DFT results

MgLaSc2Pd4 [R-3m], (11-20) surface, 6.8 Å film
functional: DFT (r2SCAN)
density of states N(E) averaged over approximately EF ± 0.2 eV: 0.621 states/eV per atom

Pt4Ag5 [I4/mmm], (100) surface, 8.5 Å film
functional: DFT-PBEsol
density of states N(E) averaged over approximately EF ± 0.2 eV: 0.771 states/eV per atom

SrCu3 [R-3m, rhombohedral]
functional: vdW-DF-cx
density of states N(E) averaged over approximately EF ± 0.2 eV: 0.396 states/eV per atom
⟨vF⟩: 6.658 10⁵ m/s

CaYS2, (110)-oriented film, ~11 Å thick ({100} of the parent cubic lattice), outermost Ca replaced by Cd
functional: DFT-PBEsol
density of states N(E) averaged over approximately EF ± 0.2 eV: 0.321 states/eV per atom

Zr4PtAg [P4/mmm, tetragonal], (101) surface, slab thickness = 9.5 Å
functional: DFT-PBEsol
density of states N(E) averaged over approximately EF ± 0.2 eV: 0.868 states/eV per atom

Au2In [I4/mcm, tetragonal], (101) surface, slab thickness = 9.1 Å
functional: hybrid DFT (HSE06)
density of states N(E) averaged over approximately EF ± 0.2 eV: 0.290 states/eV per atom

Ca2BiS [R-3m, rhombohedral]
functional: DFT (LDA)
density of states N(E) averaged over approximately EF ± 0.2 eV: 0.332 states/eV per atom
⟨vF⟩: 6.075 10⁵ m/s

Sc3RhNi2 [P4/mmm, tetragonal], (110) surface, slab thickness = 8.9 Å
functional: DFT (LDA)
density of states N(E) averaged over approximately EF ± 0.2 eV: 0.603 states/eV per atom

Ti5AlSb2 [I4/mcm, tetragonal], (101) surface, slab thickness = 11.5 Å
functional: hybrid DFT (HSE06)
density of states N(E) averaged over approximately EF ± 0.2 eV: 0.529 states/eV per atom

LaPd4Sn2 [I4/mcm, tetragonal], (101) surface, slab thickness = 11.7 Å
functional: hybrid DFT (HSE06)
density of states N(E) averaged over approximately EF ± 0.2 eV: 0.415 states/eV per atom

HfTaSi, (100)-oriented film, approximately 11 Å thick, indexed in the ordered unit cell, with Zr on the outermost Ta sites
functional: BEEF-vdW
density of states N(E) averaged over approximately EF ± 0.2 eV: 0.754 states/eV per atom

Ir3PtAl4 [P4/mmm], (110) surface, 8.2 Å film
functional: hybrid DFT (HSE06)
density of states N(E) averaged over approximately EF ± 0.2 eV: 0.355 states/eV per atom

Sc4Rh2CoPd [R-3m, rhombohedral], (10-10) surface, slab thickness = 6.5 Å
functional: DFT-PBEsol
density of states N(E) averaged over approximately EF ± 0.2 eV: 0.687 states/eV per atom

Ta2Fe3Co, (10-10)-oriented film, thickness ≈ 12 Å, indices referred to the ordered cell
functional: hybrid DFT (HSE06)
density of states N(E) averaged over approximately EF ± 0.2 eV: 0.462 states/eV per atom
spin polarization near the Fermi level: 19.75 %
highest spin moment of any atom: 3.171 μB

Y3NbRu4 [P4/mmm, tetragonal], (110) surface, slab thickness = 6.9 Å
functional: DFT-PBEsol
density of states N(E) averaged over approximately EF ± 0.2 eV: 1.131 states/eV per atom

ScCoTiSi2 [C2/m, monoclinic], (010) surface, slab thickness = 5.8 Å
functional: HSE03
density of states N(E) averaged over approximately EF ± 0.2 eV: 0.539 states/eV per atom

Rh5Ge2Si [Pbam], (100) surface, 13.4 Å film
functional: rev-vdW-DF2
density of states N(E) averaged over approximately EF ± 0.2 eV: 0.667 states/eV per atom

ZrIn3 [I4/mmm, tetragonal], (100) surface, slab thickness = 10.6 Å
functional: hybrid DFT (HSE06)
density of states N(E) averaged over approximately EF ± 0.2 eV: 0.592 states/eV per atom

Ca6AuSb2 [P-62m, hexagonal], (10-10) surface, slab thickness = 7.1 Å
functional: DFT (r2SCAN)
density of states N(E) averaged over approximately EF ± 0.2 eV: 0.583 states/eV per atom

Ba2YS3, (010)-oriented film, approximately 13 Å thick, indexed in the ordered unit cell, with Te on the outermost S sites
functional: SOGGA
density of states N(E) averaged over approximately EF ± 0.2 eV: 0.379 states/eV per atom

Hf2Zr3Rh3 [Immm, orthorhombic], (100) surface, slab thickness = 8.5 Å
functional: DFT-PBEsol
density of states N(E) averaged over approximately EF ± 0.2 eV: 0.891 states/eV per atom

MoPd4 [R-3m, rhombohedral], (10-11) surface, slab thickness = 4.7 Å
functional: hybrid DFT (HSE06)
remark: doubtful
density of states N(E) averaged over approximately EF ± 0.2 eV: 0.595 states/eV per atom

Co2Ag3Al3 [Cm, monoclinic], (010) surface, slab thickness = 4.3 Å
functional: DFT-PBEsol
density of states N(E) averaged over approximately EF ± 0.2 eV: 0.701 states/eV per atom
spin polarization near the Fermi level: -35.34 %
highest spin moment of any atom: 1.724 μB

Co, (0001) film, about 10 Å thick, with Fe for the outermost Co
functional: DFT-PBEsol
density of states N(E) averaged over approximately EF ± 0.2 eV: 1.137 states/eV per atom
spin polarization near the Fermi level: -46.32 %
highest spin moment of any atom: 2.292 μB

Zr5Se4 [I4/m], (001) surface, 5.4 Å film
functional: DFT-PBEsol
density of states N(E) averaged over approximately EF ± 0.2 eV: 0.747 states/eV per atom

Pt2B [Pnnm, orthorhombic], (010) surface, slab thickness = 5.6 Å
functional: r2SCAN+SOC
remark: doubtful
density of states N(E) averaged over approximately EF ± 0.2 eV: 0.485 states/eV per atom

Ni5Zn2As [I4/mmm, tetragonal], (100) surface, slab thickness = 9.0 Å
functional: DFT (r2SCAN)
density of states N(E) averaged over approximately EF ± 0.2 eV: 0.800 states/eV per atom

Ta4Cr [I4/m, tetragonal], (100) surface, slab thickness = 3.6 Å
functional: SCAN+rVV10
density of states N(E) averaged over approximately EF ± 0.2 eV: 1.014 states/eV per atom
spin polarization near the Fermi level: -9.46 %
highest spin moment of any atom: 3.847 μB

CaMg3Cu3 [P63/m], (0001) surface, 8.4 Å film
functional: hybrid DFT (HSE06)
remark: doubtful
density of states N(E) averaged over approximately EF ± 0.2 eV: 0.343 states/eV per atom

Ir4CuGa3 [I4/mmm, tetragonal]
functional: hybrid DFT (HSE06)
density of states N(E) averaged over approximately EF ± 0.2 eV: 0.210 states/eV per atom

Pd4Au3 [Immm], (010) surface, 7.9 Å film
functional: hybrid DFT (HSE06)
density of states N(E) averaged over approximately EF ± 0.2 eV: 0.478 states/eV per atom

CaAuAl [P4/nmm, tetragonal], (100) surface, slab thickness = 6.4 Å
functional: r2SCAN+SOC
density of states N(E) averaged over approximately EF ± 0.2 eV: 0.611 states/eV per atom